Simulation summary

Task: estimate the revPBE result for Mg2SnTiO6 [Pmm2].
Answer: E_form -2.1 eV per atom

Q: What does DFT (PBE) give for CoPdSi2 [P21] (+3% isotropic strain within the (100) plane)?
A: The cell volume per atom is 13 Å³ per atom.

Task: estimate the r2SCAN meta-GGA result for ScAlIn2O6 [R3] (+2.4% isotropic strain within the (10-10) plane).
Answer: unit-cell edge length c 14.35 Å, density 5.683 g cm⁻³, mean nearest-neighbor separation 1.999 Å, shortest Sc nearest-neighbour distance 2.052 Å, longest Sc bond length in the first coordination shell 2.271 Å and εzz (z normal to the (10-10) plane) -1.782 %

Q: What does DFT (PBEsol) give for GaAlO3 [Cm] (-1.5% isotropic strain within the (100) plane)?
A: The a-axis lattice constant is 12.25 Å, the b lattice parameter is 2.938 Å, the unit-cell edge length c is 5.637 Å, the density is 4.866 g cm⁻³, the mean nearest-neighbor separation is 1.820 Å and the shortest Ga nearest-neighbour distance is 1.816 Å.

Task: estimate the DFT (PBEsol) result for Rb2Cu2Cl3Br3 [Cm] (uniaxial strain ε = +1% along [100]).
Answer: longest Cl bond length in the first coordination shell 2.493 Å

Q: What does LAK give for ZrTi2Pb2Sn2 [Fmmm]?
A: The electronic density of states near the Fermi level (within about 0.2 eV) is 0.673 states/eV per atom.

Task: estimate the HSE06@PBE result for MgCdZn2O4 [Amm2] (-0.75% uniaxial strain along [010]).
Answer: computed minimum direct energy gap 2.242 eV

Task: estimate the PET-OMat-S (machine-learned potential) result for RhAl3 [P-6m2] (remark: without LO-TO splitting).
Answer: highest phonon wavenumber at q = 0 (without LO–TO splitting) 338 cm^-1